DFT results

compound  symmetry  case  method  remark  result
pristine Cu(111)  -  F atom (bonded to C; F-C 1.35 Å; one of 2 alike) of intact adsorbed hexafluorobutadiene, coverage 1.14 per nm²  PBEsol ΔSCF on r²SCAN+rVV10 geometries  not checked against measurements  core-level F 1s binding-energy shift (relative to F bonded to C in gaseous C4F6, F-C 1.35 Å, after adding the adsorbate-free surface's work function) -2.17 eV
polar orthorhombic Hf₀.₂₅Zr₀.₇₅O₂ (space group 29) with cation-site Mg at 3.12% and compensating O vacancies on 1.56% of the O sublattice  -  stress-free, one quasi-random Zr24Hf7MgO63 cell  r2SCAN  not checked against measurements  mean optical permittivity 4.88
(010) YF₃ surface  -  ligand transfer F* + HCl → Cl* + HF, which hands Cl to a top Y atom (originally bonded to 8 F), 1.66 nm² cell  transition-state theory on rev-vdW-DF2//r²SCAN+rVV10  r2SCAN+rVV10 missed its lab check on barriers; a lower path may exist; the products lie above the transition state  log10 of the rate of crossing the barrier in s⁻¹ (from the gas at 1 Torr, per free site, 150 °C) 0.1; log10 of the rate of crossing the barrier in s⁻¹ (from the gas at 1 Torr, per free site, 250 °C) 0.5; log10 of the rate of crossing the barrier in s⁻¹ (from the gas at 1 Torr, per free site, 350 °C) 0.8; log10 of the rate constant of crossing the barrier in s⁻¹ (from the adsorbed state, 150 °C) 5.9; log10 of the rate constant of crossing the barrier in s⁻¹ (from the adsorbed state, 250 °C) 7.1; log10 of the rate constant of crossing the barrier in s⁻¹ (from the adsorbed state, 350 °C) 7.9
wurtzite GaN  P63mc  Sc on Ga's site next to interstitial N, charge +1, spin 1, about Cs symmetry, nucleus: Ga with 4 N at 1.95 to 1.96 Å, 3.62 Å from the atom with the most spin  r²SCAN on HSE06 geometries  the isotropic part lacks core polarization; in a test radical the isotropic part was over 25% off the all-electron value  isotropic ⁶⁹Ga hyperfine coupling a -5.74 MHz; axial ⁶⁹Ga hyperfine coupling b (A∥ = a + 2b) 0.45 MHz